Calculated properties

TiTaMo<sub>2</sub> in P4mm, no. 99, neutral antisite Ti on the Mo sublattice (8-fold site), simulation box of 32 atoms by DFT-r2SCAN -> electronic density of states near the Fermi level (within about 0.4 eV) 1.034 states/eV per atom
Sr<sub>3</sub>MnFeO<sub>7</sub> in I4mm, no. 107, substitutional N on the O site (next to 1 Fe and 1 Mn), 1/28 substitution by DFT-r2SCAN -> electronic density of states near the Fermi level (within about 0.4 eV) 0.113 states/eV per atom, spin polarization around the Fermi energy 48.71 %, largest local magnetic moment (spin contribution) 3.138 Bohr magnetons
MgScZr<sub>2</sub>C in P4/mmm, no. 123, substitutional Si on the C site, 1/6 substitution by DFT-HSE06 -> electronic density of states near the Fermi level (within about 0.4 eV) 0.456 states/eV per atom
La<sub>8</sub>Sb<sub>5</sub>Te in I-4, no. 82, neutral La-site vacancy (site 1 of 2), simulation box of 28 atoms by DFT-HSE06 -> electronic density of states near the Fermi level (within about 0.4 eV) 0.755 states/eV per atom